Calculated properties

At the PBEsol on r2SCAN geometries level, the model's 8 Al atoms bonded to twelve Ti in the electrode in a stack of monoclinic-phase HfO2(001) capacitor with Ti3AlC(001) electrodes (remark: atoms' shifts narrowly missed their lab check; one small model of the interface; the stack's own moments are left out; the frozen core made Al's shifts 12% off in test molecules) shows an average initial-state Al 2p core-electron binding energy shift (ΔCEBE) from the mean line in the electrode interior of 0.00 eV, a lowest aluminum 2p core-level binding-energy shift (initial state) from the average over the interior of the electrode of -0.12 eV and an upper end of the range of initial-state Al 2p XPS shifts relative to the mean line within the electrode of 0.12 eV.

According to PBEsol on r2SCAN geometries, the model's 3 Al atoms bonded to six O in the amorphous Al2O3 in a stack of amorphous Al2O3 capacitor with Mo(110) electrodes and 6.2 excess O atoms per nm² (remark: atoms' shifts narrowly missed their lab check; one small model of the interface; the stack has a lower, rebuilt form; the shift's zero is unsure by a few tenths of an eV; the frozen core made Al's shifts 12% off in test molecules) has an average initial-state Al 2p chemical shift referenced to the mean peak position in amorphous Al2O3 between 3 and 5.5 Å from the metal of -0.03 eV, a minimum initial-state contribution to the Al 2p binding-energy shift, measured from the mean line 3 to 5.5 Å into the amorphous Al2O3 from the metal of -0.40 eV and an Al 2p ΔBE (initial state, max) vs. the a-Al2O3 average at 3–5.5 Å from the metal of 0.25 eV.

According to PBEsol on HSE06 geometries, the model's 10 Al atoms bonded to six O in the amorphous Al2O3 in a stack of amorphous Al2O3 film on a β-Ga2O3(-201) substrate (remark: atoms' shifts narrowly missed their lab check; one small model of the interface; the glass has partly ordered; the frozen core made Al's shifts 12% off in test molecules) has a mean initial-state Al 2p core-level shift (CLS), referenced to the average BE inside the a-Al2O3 of 0.26 eV, a minimum initial-state ΔBE(Al 2p) vs. mean line in the a-Al2O3 interior of -0.33 eV and a maximum initial-state Al 2p XPS chemical shift, measured from the mean peak position inside the amorphous Al2O3 of 0.72 eV.

According to PBEsol on HSE06+D3(BJ) geometries, the model's 29 Al atoms bonded to four O in the amorphous Al2O3 in a stack of a-Al2O3/1L-WSe2 heterostructure (remark: atoms' shifts narrowly missed their lab check; one small model of the interface; the frozen core made Al's shifts 12% off in test molecules) has a mean initial-state Al 2p core-level shift (CLS), referenced to the average BE inside the a-Al2O3 of -0.08 eV, a minimum initial-state ΔBE(Al 2p) vs. mean line in the a-Al2O3 interior of -1.10 eV and a maximum initial-state Al 2p XPS chemical shift, measured from the mean peak position inside the amorphous Al2O3 of 0.65 eV.

According to PBEsol on HSE06 geometries, the model's 15 Al atoms bonded to four O in the amorphous Al2O3 in a stack of amorphous Al2O3 on amorphous Si3N4 (remark: atoms' shifts narrowly missed their lab check; one small model of the interface; the frozen core made Al's shifts 12% off in test molecules) has a mean initial-state Al 2p core-level shift (CLS), referenced to the average BE inside the a-Al2O3 of -0.06 eV, a minimum initial-state ΔBE(Al 2p) vs. mean line in the a-Al2O3 interior of -0.95 eV and a maximum initial-state Al 2p XPS chemical shift, measured from the mean peak position inside the amorphous Al2O3 of 0.41 eV.

At the PBEsol on r2SCAN geometries level, the model's 5 Al atoms bonded to six O in the amorphous Al2O3 in a stack of amorphous Al2O3 sandwiched between two Pt(111) electrodes (remark: atoms' shifts narrowly missed their lab check; one small model of the interface; the shift's zero is unsure by a few tenths of an eV; the frozen core made Al's shifts 12% off in test molecules) shows an average initial-state Al 2p chemical shift referenced to the mean peak position in amorphous Al2O3 between 3 and 5.5 Å from the metal of 0.27 eV, a minimum initial-state contribution to the Al 2p binding-energy shift, measured from the mean line 3 to 5.5 Å into the amorphous Al2O3 from the metal of -0.33 eV and an Al 2p ΔBE (initial state, max) vs. the a-Al2O3 average at 3–5.5 Å from the metal of 0.86 eV.

According to PBEsol on HSE06 geometries, the model's 40 Al atoms bonded to four O in the amorphous Al2O3 in a stack of Al2O3 on the In-terminated InAs(001) surface (remark: atoms' shifts narrowly missed their lab check; one small model of the interface; the frozen core made Al's shifts 12% off in test molecules) has a mean initial-state Al 2p core-level shift (CLS), referenced to the average BE inside the a-Al2O3 of -0.17 eV, a minimum initial-state ΔBE(Al 2p) vs. mean line in the a-Al2O3 interior of -0.97 eV and a maximum initial-state Al 2p XPS chemical shift, measured from the mean peak position inside the amorphous Al2O3 of 0.63 eV.

According to PBEsol on HSE06+D3(BJ) geometries, the model's 3 Al atoms bonded to four O and one Sn in the amorphous Al2O3 in a stack of SnO(001) with an amorphous Al2O3 overlayer (remark: atoms' shifts narrowly missed their lab check; one small model of the interface; the frozen core made Al's shifts 12% off in test molecules) has a mean initial-state Al 2p core-level shift (CLS), referenced to the average BE inside the a-Al2O3 of 0.15 eV, a minimum initial-state ΔBE(Al 2p) vs. mean line in the a-Al2O3 interior of -0.28 eV and a maximum initial-state Al 2p XPS chemical shift, measured from the mean peak position inside the amorphous Al2O3 of 0.93 eV.

According to PBEsol on HSE06 geometries, the model's 2 Al atoms bonded to six O in the amorphous Al2O3 in a stack of Al2O3 on cation-terminated In0.5Ga0.5As(001) (remark: atoms' shifts narrowly missed their lab check; one small model of the interface; the alloy is an ordered stand-in; the frozen core made Al's shifts 12% off in test molecules) has a mean initial-state Al 2p core-level shift (CLS), referenced to the average BE inside the a-Al2O3 of 0.17 eV, a minimum initial-state ΔBE(Al 2p) vs. mean line in the a-Al2O3 interior of 0.14 eV and a maximum initial-state Al 2p XPS chemical shift, measured from the mean peak position inside the amorphous Al2O3 of 0.20 eV.

At the PBEsol on HSE06 geometries level, the model's 21 Al atoms bonded to four O in the amorphous Al2O3 in a stack of Al2O3/SiO2 bilayer on (001) silicon (remark: atoms' shifts narrowly missed their lab check; one small model of the interface; the frozen core made Al's shifts 12% off in test molecules) shows a mean initial-state Al 2p core-level shift (CLS), referenced to the average BE inside the a-Al2O3 of -0.18 eV, a minimum initial-state ΔBE(Al 2p) vs. mean line in the a-Al2O3 interior of -1.28 eV and a maximum initial-state Al 2p XPS chemical shift, measured from the mean peak position inside the amorphous Al2O3 of 0.72 eV.

According to PBEsol on HSE06 geometries, the model's 28 Al atoms bonded to four O in the amorphous Al2O3 in a stack of o-Hf0.5Zr0.5O2(100)/a-Al2O3 heterostructure (remark: atoms' shifts narrowly missed their lab check; one small model of the interface; the alloy is an ordered stand-in; the frozen core made Al's shifts 12% off in test molecules) has a mean initial-state Al 2p core-level shift (CLS), referenced to the average BE inside the a-Al2O3 of -0.02 eV, a minimum initial-state ΔBE(Al 2p) vs. mean line in the a-Al2O3 interior of -0.65 eV and a maximum initial-state Al 2p XPS chemical shift, measured from the mean peak position inside the amorphous Al2O3 of 0.65 eV.